Simulation summary

| Formula | Space group | Case | Theory | Remark | Result |
|---|---|---|---|---|---|
| orthorhombic InAg2Mg8 | Imm2 | (010) face, d_slab = 7.1 Å | DFT (LDA) | - | calculated energy gap 0.00 eV |
| BiSb3Te6 | Imm2 | (100) surface, 4.3 Å film | DFT (r2SCAN) | doubtful | DOS near E_F (about ±0.2 eV) 0.385 states/eV per atom |